DFT results

With r2SCAN+rVV10, we obtain for zinc cluster containing 6 atoms, supported on ruthenium(0001) (lowest-energy structure lying parallel to the surface) a minimum intra-cluster Zn-Zn bond length of 2.64 Å, a shortest distance to a surface Ru atom of 2.56 Å, a net Bader charge of the cluster of 0.78 e, a sum of the Hirshfeld spin moments of the cluster atoms of 0.0 μ_B and a binding energy of the cluster to the surface, relative to the free cluster in the same frozen geometry (positive if bound) of 11.76 eV.

With r2SCAN+rVV10, we obtain for Zn ad-cluster of 3 atoms on Si(111) with full H termination, one H to each top Si atom (lowest-energy structure lying parallel to the surface) a minimum intra-cluster Zn-Zn bond length of 2.66 Å, a shortest distance to a surface H atom of 2.43 Å, a net Bader charge of the cluster of 0.10 e, a sum of the Hirshfeld spin moments of the cluster atoms of 0.0 μ_B and a binding energy of the cluster to the surface, relative to the free cluster in the same frozen geometry (positive if bound) of 0.52 eV.

Calculations on the clean AlN(101̄0) surface with an adsorbed Zn_3 cluster (energetically preferred 3D or upright adsorption geometry) with r2SCAN+rVV10 yield a minimum intra-cluster Zn-Zn bond length of 2.49 Å, a shortest distance to a surface N atom of 2.07 Å, a net Bader charge of the cluster of -0.03 e, a sum of the Hirshfeld spin moments of the cluster atoms of 0.0 μ_B and a binding energy of the cluster to the surface, relative to the free cluster in the same frozen geometry (positive if bound) of 2.71 eV.

Calculations on zinc cluster containing 5 atoms, supported on tungsten(110) (energetically preferred 3D or upright adsorption geometry) with r2SCAN+rVV10 yield a minimum intra-cluster Zn-Zn bond length of 2.45 Å, a shortest distance to a surface W atom of 2.57 Å, a net Bader charge of the cluster of -0.34 e, a sum of the Hirshfeld spin moments of the cluster atoms of 0.0 μ_B and a binding energy of the cluster to the surface, relative to the free cluster in the same frozen geometry (positive if bound) of 8.76 eV.

Calculations on a 4-atom Zn cluster on bare monoclinic HfO2(-111) (lowest heaped or upright form) with r2SCAN+rVV10 yield a minimum intra-cluster Zn-Zn bond length of 2.38 Å, a shortest distance to a surface O atom of 2.00 Å, a net Bader charge of the cluster of 0.29 e, a sum of the Hirshfeld spin moments of the cluster atoms of 0.0 μ_B and a binding energy of the cluster to the surface, relative to the free cluster in the same frozen geometry (positive if bound) of 2.14 eV.

With r2SCAN+rVV10, we obtain for Zn_5 cluster on 1L-WSe₂ (energetically preferred 3D or upright adsorption geometry) a minimum intra-cluster Zn-Zn bond length of 2.55 Å, a shortest distance to a surface Se atom of 3.14 Å, a net Bader charge of the cluster of 0.20 e, a sum of the Hirshfeld spin moments of the cluster atoms of 0.0 μ_B and a binding energy of the cluster to the surface, relative to the free cluster in the same frozen geometry (positive if bound) of 0.80 eV.